First-principles data

| Crystal | Space group | Theory | Result |
|---|---|---|---|
| C12H9Br2IN2Zn | P-1 | r²SCAN+rVV10 | a-axis hole effective mass 2.9 m_0; effective hole mass along a direction tilted 21° from the normal to the a–b plane 36 m_0 |
| Y3Rh2Ga9 | Immm | r2SCAN | DOS at E_F 0.31 per eV per atom |
| La3AlSi2 | Pnma | r2SCAN | average QTAIM charge of La 1.20 e; average QTAIM charge of Al 0.68 e; average QTAIM charge of Si -2.14 e |
| Al(SH)Se | Cm | r²SCAN+SOC | magnitude of the valence-band spin splitting 0.00 meV; k-linear spin-splitting coefficient of the valence band 0.06 eV Å; spin splitting of the conduction band 9 meV |
| CaNiZnGe2 | I-4m2 | r2SCAN | product of resistivity and electron mean free path along the least favourable axis 14.7 ×10⁻¹⁶ Ω m² |
| LiP5 | Pna21 | r²SCAN shifted to the HSE06 gap | refractive index extrapolated to infinite wavelength 3.06; electronic contribution to the dielectric constant 9.36; index of refraction at 589 nm 3.50; long-wavelength birefringence 0.122; Δn(589 nm) 0.117; optical absorption edge at 1 μm⁻¹ (direct transitions only) 2.28 eV |
| TiTa2Se6 | C2/m | r²SCAN+rVV10 | PDOS(E_F) of titanium 3d orbitals per eV per atom of Ti 0.96; PDOS(E_F) of tantalum 5d orbitals per eV per atom of Ta 0.98; PDOS(E_F) of selenium 4p orbitals per eV per atom of Se 0.15 |
| Tl2AuSn3S8 | R3m | HSE06 | highest Au on-site moment magnitude within atom-centered spheres 0.22 μB; highest S on-site moment magnitude within atom-centered spheres 0.15 μB |
| BaNi(SeO3)2 | Pnma | r²SCAN+U | average QTAIM atomic volume of Ba 24.8 Å³; average QTAIM atomic volume of Ni 8.9 Å³; average QTAIM atomic volume of Se 14.2 Å³; average QTAIM atomic volume of O 14.3 Å³ |
| Ti4N | Pm-3m | r2SCAN | average QTAIM charge of Ti 0.52 e; average QTAIM charge of N -2.09 e |
| LiMgPdSn-type VCoRuSi | - | r2SCAN | DOS at E_F 0.31 per eV per atom |
| Na2BaSrBr6 | R3 | HSE06 | calculated min. direct gap 5.64 eV; calculated band gap including spin-orbit coupling 5.49 eV; calculated smallest same-k valence-to-conduction gap with SOC 5.49 eV |